{"formula": "CsMg4PAs2", "sg": "P4/mmm", "case": "+2% biaxial strain in the (100) plane, other dimensions held", "xc": "DFT (LDA)", "E_strained − E_unstrained [meV per atom]": 4.716, "mean in-plane stress (negative in compression) [GPa]": 1.480}
{"formula": "P2Te2SeS", "sg": "P-1", "xc": "DFT (PBEsol)", "remark": "without LO-TO splitting", "top zone-centre optical mode [1/cm]": 458}
{"formula": "SrCuGe3", "sg": "I4mm", "case": "on the lattice of SrPtGe3", "xc": "SevenNet-0 (machine-learned potential)", "remark": "without LO-TO splitting", "top zone-centre optical mode [1/cm]": 152}
{"formula": "CsRbCdZn2O4", "sg": "Cm", "xc": "DFT (LDA)", "calculated band gap [eV]": 1.41}
{"formula": "CuBiW2O8", "sg": "P1", "case": "+0.5% biaxial strain in the (001) plane", "xc": "DFT (PBEsol)", "longest Cu bond length in the first coordination shell [angstrom]": 1.834, "strain perpendicular to the (001) plane [%]": -0.608}
{"formula": "Sr3CaO4", "sg": "Pm-3m", "xc": "DFT (PBEsol)", "lowest zone-center optical phonon frequency (negative if imaginary) [1/cm]": 70.16}
{"formula": "Ba4ZnBi5", "sg": "C2/m", "xc": "DFT (PBEsol)", "S-wave velocity of the polycrystalline material [km/s]": 1.354, "Debye temperature from elastic wave velocities [K]": 136.5}
{"formula": "NaAuS3", "sg": "C2/c", "xc": "PET-OMat-S (machine-learned potential)", "formation energy from the elements [eV per atom]": -0.37}
{"formula": "ZrN2O6F2", "sg": "P-3m1", "xc": "HSE06+D3", "remark": "without LO-TO splitting", "top zone-centre optical mode [1/cm]": 1161}
{"formula": "BaBi", "sg": "P-62m", "xc": "DFT (PBEsol)", "mean atomic volume [Å³ per atom]": 43.9}
{"formula": "Sr2GeO4", "sg": "I4/mmm", "xc": "HSE06+BSE", "refractive index at λ = 589 nm from the Bethe–Salpeter equation": 2.042}
{"formula": "ThOsH6", "sg": "R-3m", "case": "+3% biaxial strain in the (10-10) plane, other dimensions held", "xc": "DFT (PBEsol)", "calculated minimum direct energy gap [eV]": 2.378}